{"formula": "(100) calcium pernitride surface", "sg": "I4/mmm", "case": "film 8.9 angstroms in thickness", "xc": "PBEsol", "electronic DOS in a window of about ±0.2 eV centered on the Fermi energy [states/eV per atom]": 0.561}
{"formula": "CaCdZnSb2", "sg": "P3m1", "xc": "PBEsol", "remark": "doubtful", "electronic DOS in a window of about ±0.2 eV centered on the Fermi energy [states/eV per atom]": 0.035}
{"formula": "(010) TiIrO4 surface", "sg": "Cmmm", "case": "film 6.5 angstroms in thickness", "xc": "RPBE", "electronic DOS in a window of about ±0.2 eV centered on the Fermi energy [states/eV per atom]": 0.621}
{"formula": "Zr2PtZn", "sg": "P4mm", "case": "(110) surface, 7.1 Å film", "xc": "PBE", "electronic DOS in a window of about ±0.2 eV centered on the Fermi energy [states/eV per atom]": 0.797}
{"formula": "(110) CsCl-type nickel monoaluminide surface", "case": "film 4.1 angstroms in thickness", "xc": "r²SCAN", "electronic DOS in a window of about ±0.2 eV centered on the Fermi energy [states/eV per atom]": 0.663}
{"formula": "W", "sg": "Im-3m", "case": "(110) surface, 4.5 Å film", "xc": "PBEsol", "electronic DOS in a window of about ±0.2 eV centered on the Fermi energy [states/eV per atom]": 0.967}
{"formula": "(110) YHg surface", "sg": "Pm-3m", "case": "film 13.0 angstroms in thickness", "xc": "optB88-vdW", "remark": "doubtful", "electronic DOS in a window of about ±0.2 eV centered on the Fermi energy [states/eV per atom]": 1.056}
{"formula": "Fe2NiO3", "sg": "I4/mmm", "case": "(001) surface, 13.0 Å film", "xc": "PBE", "electronic DOS in a window of about ±0.2 eV centered on the Fermi energy [states/eV per atom]": 0.698, "spin polarisation in the vicinity of the Fermi level [%]": -89.74, "maximum atom-resolved spin moment [μ_B]": 3.434}
{"formula": "(001) elemental ruthenium surface", "sg": "Fm-3m", "case": "film 16.9 angstroms in thickness", "xc": "PBEsol", "electronic DOS in a window of about ±0.2 eV centered on the Fermi energy [states/eV per atom]": 1.276}
{"formula": "Zr4PtZn", "case": "slab model of the (100) surface, approximately 11 Å in thickness, {001}-oriented with respect to the parent tetragonal axes", "xc": "LDA", "electronic DOS in a window of about ±0.2 eV centered on the Fermi energy [states/eV per atom]": 1.214}
{"formula": "(001) B27 titanium monosilicide surface", "case": "film 4.9 angstroms in thickness", "xc": "LDA", "electronic DOS in a window of about ±0.2 eV centered on the Fermi energy [states/eV per atom]": 1.184}
{"formula": "(10-10) Na2LiSn surface", "sg": "P6_3/mmc", "case": "film 8.7 angstroms in thickness", "xc": "PBE", "electronic DOS in a window of about ±0.2 eV centered on the Fermi energy [states/eV per atom]": 1.004}
{"formula": "NiAs-type SnCu", "xc": "PBE+D3(BJ)", "electronic DOS in a window of about ±0.2 eV centered on the Fermi energy [states/eV per atom]": 0.323, "average Fermi velocity [10⁵ m/s]": 11.33}
{"formula": "(11-20) EuGe2-type calcium disilicide surface", "case": "film 7.7 angstroms in thickness", "xc": "LDA", "electronic DOS in a window of about ±0.2 eV centered on the Fermi energy [states/eV per atom]": 0.376}
{"formula": "zinc-blende GaBi", "sg": "F-43m", "case": "(110) surface, 11.2 Å film", "xc": "PBEsol", "remark": "doubtful", "electronic DOS in a window of about ±0.2 eV centered on the Fermi energy [states/eV per atom]": 0.055}
{"formula": "Mo2ReS5Se", "sg": "Cm", "case": "2D sheet, 2L", "xc": "optB88-vdW", "electronic DOS in a window of about ±0.2 eV centered on the Fermi energy [states/eV per atom]": 0.463}
{"formula": "dhcp Al", "sg": "P63/mmc", "case": "(0001) surface, 7.1 Å film", "xc": "LDA", "electronic DOS in a window of about ±0.2 eV centered on the Fermi energy [states/eV per atom]": 0.362}
{"formula": "(010) Hf3ZrCN surface", "sg": "Amm2", "case": "film 7.5 angstroms in thickness", "xc": "r²SCAN", "electronic DOS in a window of about ±0.2 eV centered on the Fermi energy [states/eV per atom]": 0.725}
{"formula": "B2CTe", "sg": "R3m", "case": "2D sheet, 2L", "xc": "PBEsol", "electronic DOS in a window of about ±0.2 eV centered on the Fermi energy [states/eV per atom]": 0.219}
{"formula": "NbSSe", "sg": "R3m", "case": "2D sheet, 4L", "xc": "vdW-DF-cx", "electronic DOS in a window of about ±0.2 eV centered on the Fermi energy [states/eV per atom]": 0.911}
{"formula": "(110) TiMoFe2 surface", "sg": "P4/mmm", "case": "film 6.3 angstroms in thickness", "xc": "PBE", "electronic DOS in a window of about ±0.2 eV centered on the Fermi energy [states/eV per atom]": 0.908, "spin polarisation in the vicinity of the Fermi level [%]": 8.98, "maximum atom-resolved spin moment [μ_B]": 1.247}
{"formula": "(111) metallic rhodium surface", "case": "film 11.1 angstroms in thickness", "xc": "WC", "electronic DOS in a window of about ±0.2 eV centered on the Fermi energy [states/eV per atom]": 1.631}
{"formula": "(10-10) zirconium(III) nitride surface", "sg": "P6_3/mmc", "case": "film 11.0 angstroms in thickness", "xc": "PBEsol", "remark": "doubtful", "electronic DOS in a window of about ±0.2 eV centered on the Fermi energy [states/eV per atom]": 0.354}
{"formula": "Fe3Ge", "sg": "Pm-3m", "case": "(111) surface, 6.3 Å film", "xc": "PBE", "remark": "doubtful", "electronic DOS in a window of about ±0.2 eV centered on the Fermi energy [states/eV per atom]": 0.648, "spin polarisation in the vicinity of the Fermi level [%]": -47.84}